Calculated properties

crystal & symmetry & case & method & remark & result \\
\hline
NiCoFe2Ge8 & Immm, No. 71 & ε_biax = -1.6% in the (010) plane & HSE06 & - & density of states within about 0.4 eV of the Fermi level 0.181 states/eV per atom; spin polarisation near the Fermi level 26.41 %; largest spin moment on one atom 1.364 μB \\
MnPbSb2O8 & Cmmm & - & PBEsol & - & computed band gap 0.00 eV \\
Y2Ca6O & Fm-3m, No. 225 & - & r²SCAN & - & formation energy -0.48 eV/atom \\
AlAg2Ti & P4/mmm, No. 123 & - & PBEsol & - & formation energy -0.06 eV/atom \\
Hf4NbSe5Te5 & P3m1 & - & r2SCAN+rVV10 & - & computed band gap 0.00 eV \\
In2Ir2Ca & I4/mmm, No. 139 & uniaxial strain ε = +3% along [001] & HSE06 & - & density of states within about 0.2 eV of the Fermi level 0.334 states/eV per atom \\
Cd2CaP2 & P-3m1, No. 164 & ε_biax = -1% in the (0001) plane & PBEsol & doubtful & static dielectric constant 21.4 \\
CrSi & Pm-3m, No. 221 & - & HSE06 & - & density of states within about 0.2 eV of the Fermi level 0.356 states/eV per atom; spin polarisation near the Fermi level -69.98 %; largest spin moment on one atom 2.059 μB \\